Calculated properties

monoclinic HfO2 [P21/c], Ti on Hf's site next to interstitial F, in its lowest form at each charge
functional: HSE06 hybrid DFT
remark: the pair may not be bound; the supercell may bias an open shell's anisotropy; not checked against measurements
ΔE_f (q = -3, E_F = E_VBM) at a hydrostatic volume change ΔV/V_0 = -1.5%: 157 meV
ΔE_f (q = -3, E_F = E_VBM) at a hydrostatic volume change ΔV/V_0 = +1.5%: -96 meV
ΔE_form (-2% biaxial strain, (001) plane, q = -3, E_F at VBM): 243 meV
ΔE_f (q = -3, E_F = E_VBM) at -1% strain under uniaxial stress along [100]: 107 meV
ΔE_f (q = -3, E_F = E_VBM) at +1% strain under uniaxial stress along [100]: -106 meV

4H-SiC [P63mc, No. 186], arsenic on the silicon site complexed with a fluorine interstitial, ground-state configuration in each charge state
functional: HSE06 hybrid DFT
remark: the pair may not be bound; not checked against measurements
ΔE_f (q = +2, E_F = E_VBM) at a hydrostatic volume change ΔV/V_0 = -1.5%: 264 meV
ΔE_f (q = +2, E_F = E_VBM) at a hydrostatic volume change ΔV/V_0 = +1.5%: -256 meV
ΔE_form (-2% biaxial strain, (001) plane, q = +2, E_F at VBM): 400 meV
ΔE_form (+2% biaxial strain, (001) plane, q = +2, E_F at VBM): -42 meV
ΔE_form (-1% strain, uniaxial stress ∥ [100], q = +2, E_F at VBM, most stable orientation): 180 meV
ΔE_form (+1% strain, uniaxial stress ∥ [100], q = +2, E_F at VBM, most stable orientation): 25 meV